DFT results

FeP [Pnma], on the lattice of FeAs by DFT (r2SCAN) (remark: doubtful: the average over energy may be far from the value at the Fermi level itself, and can even change the other way) → DOS within ~0.4 eV of E_F 0.291 states/eV per atom
TaReS2Te2 [P3m1] by r2SCAN+D3(BJ) → calculated electronic band gap 0.00 eV
monoclinic TiGe2O6 [C2], +0.75% biaxial strain in the (001) plane by WC → energy relative to the unstrained structure 0.226 meV atom⁻¹, average in-plane stress (tensile positive) 0.346 GPa
monoclinic Ga2AlBAs4 [Cm] by DFT (LDA) → atomic volume 19.8 Å3/atom